Calculated properties

compound	case	method	remark	result
the gas-phase ion-pair formation e⁻ + tfac → CH3C(O)CHCCF3⁺ (as loosely held pieces) + O⁻ + e⁻	parent molecule: the neutral radical of the trifluoroacetylacetonato ligand	PBE0-D3(BJ)//ωB97X-D3(BJ)	not checked against measurements	thermochemical threshold energy at 0 K 12.00 eV
amorphous mixed oxide of indium, gallium and zinc in the atomic proportions 1:3:6	20 non-hydroxyl O atoms (those within 4 Å of the defect) at an O vacancy holding two H (charge +2; as one H on metal and a hydroxyl; the missing O was bonded to 1 Ga and 3 Zn; nearest metals Ga at 1.8 Å, Zn at 2.1 Å, Zn at 2.3 Å, Zn at 2.8 Å and Zn at 3.3 Å)	r2SCAN meta-GGA	not checked against measurements; a learned potential made the glass; the structure isn't a minimum in HSE06; without the cell's charged background, about 0.2 eV higher per unit of positive charge	mean initial-state O 1s binding-energy shift (relative to the same atoms without the defect) 0.15 eV
amorphous mixed oxide of indium, gallium and zinc in the atomic proportions 2:3:1	Zn atom (neighbours O at 2.01, 2.03, 2.06 and 2.07 Å; H at 1.92 Å; nearest metal In at 3.19 Å; 1.92 Å from the defect) at an O vacancy holding one H (charge 0; as H on metal; the missing O was bonded to 1 In, 1 Ga and 1 Zn; nearest metals In at 1.9 Å, Zn at 2.1 Å, Ga at 2.3 Å, In at 3.3 Å and In at 3.4 Å)	r2SCAN meta-GGA	not checked against measurements; a learned potential made the glass; it may ionize in a larger cell; the isotropic part lacks core polarization; this form is never the stable one in HSE06	isotropic ⁶⁷Zn hyperfine coupling 22.9 MHz; principal ⁶⁷Zn hyperfine value (smallest in size) 20.0 MHz; principal ⁶⁷Zn hyperfine value (middle in size) 21.6 MHz; principal ⁶⁷Zn hyperfine value (largest in size) 27.2 MHz
O-site N dopant in amorphous InGaZnO (In/Ga/Zn = 2/1/3)	O site originally coordinated by two Zn (1.88, 1.92 Å) and one In (2.04 Å), Fermi level at the CBM, referenced to ½N₂ and ½O₂	HSE06 (relaxed in HSE06)	a learned potential made the glass; not checked against measurements, and a related check on crystals missed; one site in one model	formation energy (charge 0) 4.46 eV; formation energy (charge -1) 4.29 eV